When the reaction Hf(MeCp)2Me2 → C14H19Hf* + H* (by C-H scission; Hf(MeCp)2Me2 = dimethylbis(methylcyclopentadienyl)hafnium) at a full inhibitor layer of acetic acid (bound by AcOH → C2H3O2* + ½ H2; 7.4 per nm²) on W (110), bare (simulation cell cross-section 1.48 nm²) is calculated with rev-vdW-DF2//r2SCAN+rVV10 (remark: not checked against measurements; from a constrained structure, not a true saddle; the inhibitors move aside, over an unknown barrier), the saddle-point energy relative to the isolated reactants is 4.70 eV and the shift of the transition-state energy by the inhibitor, inhibited less uninhibited surface, each at its best site is 6.76 eV.
When the reaction RuO4 → RuO4* (between the inhibitors) at a full inhibitor layer of butyltrihydroxysilane (bound by Si(nBu)(OH)3 → SiC4H11O3* + ½ H2; 5.4 per nm²), less one molecule per cell, on Cu (111), bare (simulation cell cross-section 1.48 nm²) is calculated with optB88-vdW//r2SCAN+rVV10 (remark: not checked against measurements; the inhibitors move aside, over an unknown barrier; the reference layer relaxed to a lower form; the top may be a constrained point on the way into the layer), the saddle-point energy relative to the isolated reactants is -0.15 eV and the surface reaction barrier starting from the adsorbed state is 0.73 eV.
We ran optB88-vdW//r2SCAN+rVV10 on the reaction O-[C3H9Si]* + Hf(NMe2)4 → O-Hf(NMe2)3* + [C3H9Si]NMe2 (Hf(NMe2)4 = tetrakis(dimethylamido)hafnium) at a full inhibitor layer of (dimethylamino)trimethylsilane (bound by SiMe3(NMe2) → SiC3H9* + C2H6N*; 1.1 per nm²) on Ru(0001), with a quarter layer of O in hcp hollows (2×2) (1.76 nm² cell) (remark: not checked against measurements; a higher saddle may lie on the way; an unconfirmed saddle) and found that its saddle-point energy relative to the isolated reactants is -0.19 eV and its surface reaction barrier starting from the adsorbed state is 0.98 eV.
We ran rev-vdW-DF2//r2SCAN+rVV10 on the reaction O-H* + Y(MeCp)3 → O-Y(MeCp)2* + MeCpH (Y(MeCp)3 = tris(methylcyclopentadienyl)yttrium) at a full inhibitor layer of (dimethylamino)trimethylsilane (bound by SiMe3(NMe2) + H* → SiC3H9* + C2H7N; 2.5 per nm²) on non-crystalline HfO₂ with 6.7 surface OH groups per square nanometer (simulation cell cross-section 1.19 nm²) (remark: not checked against measurements; a surface atom is drawn up, over an unknown barrier; an unconfirmed saddle; one patch of a glass that a learned potential made) and found that its saddle-point energy relative to the isolated reactants is 1.77 eV, its surface reaction barrier starting from the adsorbed state is 2.52 eV and its shift of the transition-state energy by the inhibitor, inhibited less uninhibited surface, each at its best site is 2.59 eV.
When the reaction TiBr4 → TiBr3* + Br* at a full inhibitor layer of aniline (bound by aniline → C6H6N* + ½ H2; 4.5 per nm²), less one molecule per cell, on clean TiN(100) surface (simulation cell cross-section 1.78 nm²) is calculated with optB88-vdW//r2SCAN+rVV10 (remark: not checked against measurements; from a constrained structure, not a true saddle; the top may be a constrained point on the way into the layer), the saddle-point energy relative to the isolated reactants is -0.28 eV and the shift of the transition-state energy by the inhibitor, inhibited less uninhibited surface, each at its best site is 2.71 eV.
We ran optB88-vdW//r2SCAN+rVV10 on the reaction [C8H17O3P]H* + Hf(NMe2)4 → [C8H17O3P]Hf(NMe2)3* + HNMe2 (Hf(NMe2)4 = tetrakis(dimethylamido)hafnium) at a full inhibitor layer of octylphosphonic acid (bound by OctPO3H2 + OH* → PC8H18O3* + H2O; 4.1 per nm²), less one molecule per cell, on non-crystalline SiO₂ with 4.1 surface OH groups per square nanometer (simulation cell cross-section 1.45 nm²) (remark: not checked against measurements; a higher saddle may lie on the way; an unconfirmed saddle; one patch of a glass that a learned potential made; the reference layer relaxed to a lower form; the slab has a lower form) and found that its saddle-point energy relative to the isolated reactants is -0.75 eV and its surface reaction barrier starting from the adsorbed state is 0.36 eV.